Calculated properties

Fe₄GaAl₃ (space group Pmmm), Os dopant on a Fe site (next to 8 Al), 1 in 16 | r²SCAN (remark: doubtful: it includes the strain energy of another functional's geometry) | substitution energy: -0.8 eV
K₂Sn₃Te₅ (space group C2/m), (100) facet, 6.8 Å film | LDA (remark: doubtful: it includes the strain energy of another functional's geometry) | surface energy: 0.2 J/m2
TiPt₄Se₈Te₂ (space group P3m1), neutral Cu interstitial defect, 45-atom cell, from the pure elements | PBEsol (remark: doubtful: it includes the strain energy of another functional's geometry) | formation energy: 0.5 eV
CoNiInSb (space group Pmma), neutral B interstitial defect, 32-atom cell | HSE06 (remark: doubtful) | net spin moment of the cell: 11.09 μB
SrCoAsO6 (space group P312) | HSE06 | volume: 12 Å³/atom
InNiBi (space group F-43m), Pt dopant on a Ni site, 1 in 8 | PET-OMat-S (machine-learned potential) | substitution energy: -0.8 eV
paolovite (Pd₂Sn), Li dopant on a Sn site, 1 in 8 | PBEsol | density of states within about 0.4 eV of the Fermi level: 0.314 states/eV per atom
Sr2CaP2O8 (space group R-3m), Sn substituting for P, 1 in 8 | r²SCAN | net spin moment of the cell: 1 μB | largest spin moment on one atom: 0.382 μB
CrB-type ScSi, Bi dopant on a Sc site, 7.14% Bi | rMS-RPBEl | density of states within about 0.4 eV of the Fermi level: 0.490 states/eV per atom
tialite (Al₂TiO₅), Sc dopant on a Ti site, 1 in 6 | r²SCAN | substitution energy: 2.1 eV
YInGaN3, (100) film, about 11 Å thick (on the ordered crystal's own axes), with P for the outermost N | PBEsol | mean distance to the nearest neighbour: 2.102 Å | height between the outermost atoms: 10.59 Å | distance from a replaced site to the nearest atom of the rest of the film: 2.312 Å
LaBiO4, (001) film, about 10 Å thick (on the ordered crystal's own axes) | r²SCAN | ionization potential: 6.0 eV
Mn₂CoAl (space group F-43m), Sb dopant on an Al site, 1 in 8 | MS0 | net spin moment of the cell: 66 μB | largest spin moment on one atom: 3.621 μB
cubic ReO₃, N dopant on an O site, 4.17% N | SOGGA (remark: doubtful) | density of states within about 0.4 eV of the Fermi level: 0.230 states/eV per atom
Ti5Cu3Al2 (space group P3m1), neutral Al-on-Cu antisite (site 2 of 3), 40-atom cell, from the pure elements | r²SCAN | formation energy: -0.7 eV
La₂NTe (space group Cccm), Br dopant on a Te site, 1 in 8 | HSE06 | density of states within about 0.4 eV of the Fermi level: 0.431 states/eV per atom